Computed values

MoV₂O₆ (P4₂/mnm, #136), (001) surface, d_slab = 16.5 Å; DFT-PBEsol; magnetic moment per atom: 0.00 μ_B/atom
SnVS₄ (Imma, #74), (110) surface, d_slab = 4.9 Å; DFT (LDA); magnetic moment per atom: 0.00 μ_B/atom